First-principles data

CaLa₂Zn (space group Immm), (001) surface, 6.1 Å slab / N12 (remark: doubtful) / density of states N(E) averaged over approximately EF ± 0.2 eV 2.183 states/eV per atom
Ti2NbCN2 (space group I4mm) / DFT-PBEsol / density of states N(E) averaged over approximately EF ± 0.2 eV 0.312 states/eV per atom / polycrystalline shear modulus in the Voigt-Reuss-Hill approximation 199.7 GPa / VRH Young's modulus 489.6 GPa / elastic stiffness constant C11 571.5 GPa / elastic stiffness constant C12 228.0 GPa / elastic stiffness constant C13 118.3 GPa
Y5RuIn4 (space group P4/mmm), neutral Ru vacancy, 40-atom cell, from the pure elements / DFT-PBEsol / formation energy 0.91 eV
fergusonite LuNbO4 (space group C2/c), Ca substituting for Lu, 1 in 4 / MGGAC / total magnetization of the cell 0.988 μ_B / maximum local spin moment 0.066 μ_B
BaSrPt₂Sn₆ (space group Amm2) / SCAN / density of states N(E) averaged over approximately EF ± 0.4 eV 0.351 states/eV per atom
Ta₂NbAsP₂, (010) slab, film thickness ca. 15 Å, Miller–Bravais indices {10-10} in the hexagonal parent, V substitution at the outermost Ta positions / DFT-PBEsol / electron work function 4.31 eV
Zr₂MnIr₂CuAl₂ (space group P4̄m2) / DFT-r2SCAN / a-axis lattice constant 4.398 Å / lattice parameter c 6.292 Å
Mg₅P₈ (space group C2/m), point defect Ca_Mg (site 3 of 3), 1 out of 10 / DFT-HSE06 / substitution energy -1.12 eV
HgInPSe (space group R3m), (112̄0) surface, 10.5 Å slab / WC / electron affinity 4.27 eV
PrCo2Si2 (space group I4/mmm), (100) surface, 5.8 Å film / SevenNet-0 (machine-learned potential) / specific surface energy 1.50 J/m^2
TaSi2C3 (space group Cmc21), (110) surface, 14.8 Å film / TASK / density of states N(E) averaged over approximately EF ± 0.2 eV 0.263 states/eV per atom
Pt₃S₂Se₄, 2D sheet / DFT-PBEsol / calculated widest band gap in the vicinity of the Fermi level 1.364 eV / calculated ε(lowest unoccupied) − ε(highest occupied) 1.364 eV
hcp Ag (space group P6₃/mmc), point defect Mn_Ag, 1 out of 36 / DFT-HSE06 (remark: doubtful) / total magnetization of the cell 4.818 μ_B
Fe₂Co₃ (space group P3m1) / DFT-PBEsol (remark: doubtful) / a-axis lattice constant 2.444 Å / lattice parameter c 19.79 Å
Ga₂AlN₂P (space group Imm2), (100) surface, 5.1 Å slab / DFT-PBEsol / specific surface energy 1.24 J/m^2
Ti₈Al₇Ge (space group Fmmm), intermediate defect pair / r²SCAN+SOC / density of states N(E) averaged over approximately EF ± 0.4 eV 0.743 states/eV per atom